[r2SCAN] UTl₂Te₂O₈ (P-1, triclinic): formation energy per atom = -1.75 eV per atom
[r2SCAN+rVV10] Ba₄GeI₄ (C2/m, monoclinic): formation energy per atom = -1.64 eV per atom
[r2SCAN+rVV10] Al₂CaBa₂Sb₄ (C2/m, monoclinic): formation energy per atom = -0.91 eV per atom
[r2SCAN+rVV10] NpP₂O₆F₂ (C2/m, monoclinic): formation energy per atom = -2.92 eV per atom
[r2SCAN+U] SnFeNa₂F₆ (P1, triclinic): formation energy per atom = -2.61 eV per atom
[r2SCAN] Ga₃MgSr₂ (Fmmm, orthorhombic): formation energy per atom = -0.42 eV per atom
[r2SCAN] Sc12Ni6Sn (Im-3): formation energy per atom = -0.42 eV per atom
[r2SCAN+rVV10] Cs2NaCmBr6 (Fm-3m): formation energy per atom = -2.05 eV per atom